{"formula": "CuTiTeO5", "sg": "Pmma", "xc": "r²SCAN+rVV10", "average volume per atom [Å³/atom]": 11.7}
{"formula": "hexagonal Fe8ZrLuB2", "sg": "P6/mmm, #191", "xc": "DFT-r2SCAN", "average volume per atom [Å³/atom]": 12.5}